Simulation summary

Hf2V3Co (R-3m), (12-32) surface, no spin by r2SCAN → E_surf 2.74 J m⁻²